trigonal Ir2Rh in P-3m1, (0001) face, film thickness 6.6 Å by HSEsol (remark: doubtful: it includes the strain energy of another functional's geometry) -> surface energy 2.82 J/m2
rhombohedral AgMgSc4Zn2 in R-3m, (11-20) face, film thickness 9.6 Å by HSE06 hybrid DFT (remark: doubtful: it includes the strain energy of another functional's geometry) -> surface energy 1.33 J/m2
tetragonal Al4Ni in I4/mmm, (1 1 0) face, film thickness 7.8 Å by DFT (PBEsol) -> surface energy 1.44 J/m2
tetragonal AuNb8 in I4/mmm, (1 0 1) face, film thickness 12.7 Å by PET-MAD-S 1.6 (machine-learned potential) -> surface energy 2.37 J/m2